First-principles data

Formula & System & Functional & Remark & Franck–Condon (vertical) transition level from charge 0 to +1, above E$_v$ of a-Al$_2$O$_3$ [eV] & Energy gained by relaxing the defect in charge state +1 from the geometry of charge state 0 [eV] & Configuration-coordinate difference ΔQ between the +1 and 0 charge states [amu^½ Å] \\
\hline
oxygen vacancy (V_O) close to the interface between amorphous Al$_2$O$_3$ and amorphous SiO$_2$ & layer: amorphous Al$_2$O$_3$, distance from interface 1: 5.2 Å, bonded atoms: 4 Al & HSE06 & one site in one model; a metastable level; includes a wider rearrangement of the stack; not converged with the cell's size; this method missed its lab check; includes rebonding & 2.00 & 1.84 & 21.3 \\